* Pd8AgZn2 (Immm): DFT-PBEsol density of states within about 0.4 eV of the Fermi energy 0.910 states/eV per atom, Hill-averaged shear modulus G_H 44.38 GPa, E_VRH 122.3 GPa, Poisson's ratio from the Hill-averaged bulk and shear moduli 0.378, polycrystalline longitudinal sound velocity 4.525 km/s, aggregate shear-wave velocity V_S 2.003 km/s
* tetragonal ordered TiIn0.5Al0.5 (P4/mmm): DFT (r2SCAN) second-order elastic constant C33 183.1 GPa, second-order elastic constant C44 94.56 GPa, Poisson's ratio from the Hill-averaged bulk and shear moduli 0.254, polycrystalline longitudinal sound velocity 5.987 km/s, aggregate shear-wave velocity V_S 3.440 km/s, Θ_D (elastic) 438.3 K